Simulation summary

orthorhombic SrSnO3 in Pnma, #62
functional: r2SCAN
low-frequency dielectric constant: 15.9
experimental value: static permittivity 18 (perovskite, ceramic, 293 K, at 1 MHz)